Computed values

PrMnCoGe2 (I-4m2) by r²SCAN → energy cost of the most favourable interchange of two atoms of different species 0.43 eV
BiS$_{6}$Y$_{3}$ (P2$_{1}$/m, monoclinic), vanadium incorporated on the Y sublattice by the study of a defect in HSE06 (with r2SCAN's lattice and size correction) → donor level below the CBM (HSE06) 2.09 eV, HSE06 defect acceptor level above the VBM 1.46 eV
YCrOSe2 (C2/m) by r²SCAN → shear modulus 54 GPa, Young's modulus (Y) 137 GPa
AlNTi$_{2}$ MAX phase, neutral Al monovacancy (V$_\text{Al}$) by r²SCAN → change in net magnetic moment per vacancy 1.33 μ_B
(001)-oriented SiZr$_{2}$ surface (I4/mcm, tetragonal) by r2SCAN+rVV10 → workfunction 4.3 eV
C$_{2}$FeSc$_{2}$ (C2/m, monoclinic) by r²SCAN → magnetic moment 0.0 μB per atom
(041)-oriented LaNi$_{4}$Pt surface (Cmmm, orthorhombic) by r²SCAN → workfunction 3.8 eV
Ba7FeTi20O36 (Cm) by r2SCAN+U → shear modulus 91 GPa, Young's modulus (Y) 227 GPa
(30$\bar{1}$)-oriented N$_{4}$Sc$_{2}$Zr$_{3}$ surface (C2/m, monoclinic) by r²SCAN → surface energy γ 1.6 J/m2
(201)-oriented Bi$_{4}$InS$_{7}$ surface (Cm, monoclinic) by r2SCAN+rVV10 → surface energy γ 0.2 J/m2
Ni2NbSn (Fm-3m) by LDA → shear modulus 43 GPa, Young's modulus (Y) 122 GPa
Ni5Si3 (P63/mcm) by r²SCAN → bulk elastic modulus 188 GPa
N$_{4}$Sc$_{5}$ (R$\bar{3}$m, rhombohedral) by r²SCAN → surface energy γ of the lowest-energy face in its most stable termination 1.60 J/m2, work function Φ for the most stable facet and termination 4.54 eV
beta-GaTe by rev-vdW-DF2 → magnetic moment 0.0 μB per atom
(112)-oriented Au$_{4}$La surface (I4/mmm, tetragonal) by r²SCAN → workfunction 3.9 eV
YZr2N3 (I4/mmm), (110) surface by r²SCAN (remark: on (110), O next to Y, H to N and Y) → E$_{a}$(H$_{2}$O* dissociation, r2SCAN) 0.05 eV, E$_{TS}$ for H$_{2}$O dissociation in r2SCAN -0.666 eV